CaSe6Sn4Sr [No. 12] was studied in r²SCAN+rVV10 (remark: doubtful: it includes the strain energy of another functional's geometry), where its energy relative to the composition-weighted average of CaSn2Se3 and SrSn2Se3 in their Immm forms equals -0.522 meV per atom.